First-principles data

C (Fd-3m), Cl on C's site, charge +2, spin 1/2, about C3v symmetry, nucleus: Cl with 4 C at 1.73 to 2.05 Å, part of the defect, 2.05 Å from the atom with the most spin | DD-PBE0 on HSE06 geometries | quadrupole coupling eQVzz/h of ³⁵Cl: 57.7 MHz | net spin on the atom (in its Voronoi cell): 0.187 electrons
4H-SiC (P63mc), Cl on C's site, 4H polytype, charge 0, spin 1/2, on the hexagonal site of C, about Cs symmetry, nucleus: Cl with 3 Si at 2.20 to 2.51 Å, part of the defect, 2.51 Å from the atom with the most spin | r2SCAN on HSE06 geometries | quadrupole coupling eQVzz/h of ³⁵Cl: 19.2 MHz | net spin on the atom (in its Voronoi cell): 0.016 electrons
diamond cubic Si, S_Si-Cl_i pair, charge 0, spin 1/2, about Cs symmetry, nucleus: Cl with 1 Si at 2.09 Å, part of the defect, 2.76 Å from the atom with the most spin | PBEsol on HSE06 geometries | quadrupole coupling eQVzz/h of ³⁵Cl: -35.6 MHz | net spin on the atom (in its Voronoi cell): 0.024 electrons
monoclinic O2Zr (P21/c, no. 14), Cl_O, charge +2, spin 1/2, on the O site with 3 Zr at a mean 2.09 Å, about C1 symmetry, nucleus: Cl with 2 O at 2.40 to 2.60 Å and 4 Zr at 2.45 to 2.95 Å, part of the defect, 2.4 Å from the atom with the most spin | PBEsol on HSE06 geometries (remark: this charge is never the stable one) | quadrupole coupling eQVzz/h of ³⁵Cl: -20.2 MHz | net spin on the atom (in its Voronoi cell): 0.184 electrons
zinc-blende GaAs (F-43m), Cl on As's site, charge +1, spin 1/2, about C3v symmetry, nucleus: Cl with 3 Ga at 2.58 to 2.60 Å, part of the defect, 3.04 Å from the atom with the most spin | DD-PBE0 on HSE06 geometries (remark: this charge is never the stable one) | quadrupole coupling eQVzz/h of ³⁵Cl: 21.5 MHz | net spin on the atom (in its Voronoi cell): 0.071 electrons
α-Al2O3, Cl_O-H_i pair, charge +1, spin 1/2, about C1 symmetry, nucleus: Cl with 4 Al at 2.14 to 2.26 Å, part of the defect, 3.64 Å from the atom with the most spin | r2SCAN on HSE06 geometries (remark: this charge is never the stable one) | quadrupole coupling eQVzz/h of ³⁵Cl: 13.3 MHz | net spin on the atom (in its Voronoi cell): 0.000 electrons